PBEsol gives NaPrO2 (space group I41/amd) a cell volume per atom of 14.8 Å3/atom.

vdW-DF3-opt1 gives a 2D form of MoVS$_3$Se (space group Cm, No. 8) (1-layer) (remark: doubtful) a work function of 6.08 eV.

PBEsol gives Sc$_4$RhCu$_2$Ga (space group R$\bar{3}$m, No. 166) an E$_{form}$ of -0.57 eV/atom.

optB88-vdW gives a (11$\bar{2}$0) slab of MgScIr$_2$Ga$_2$ (space group P$\bar{3}$m1, No. 164) (8.7 Å slab) a work function of 4.21 eV.

LDA predicts that a (010) slab of Mg$_2$CdS$_2$Se (space group Cmc2$_1$, No. 36) (10.7 Å slab) has a conduction band minimum below the vacuum level of 4.12 eV.

r2SCAN predicts that Sn replacing Ti (SnTi) in C15 TiCr$_2$ (substitution level 1/8) has an a-axis length of 6.840 Å, an avg. dopant–NN distance (16 neighbors) of 2.886 Å and a volumetric strain based on volume per atom of 0.748 %.

HSE06 predicts that the (010) surface of InGaB2As4 (space group P1) (3.7 Å film) has a computed minimum direct energy gap of 2.167 eV.

HSEsol gives a (001) slab of K$_2$Pd$_3$Te$_4$ (space group Fmmm, No. 69) (6.7 Å slab) a computed minimum direct energy gap of 1.508 eV.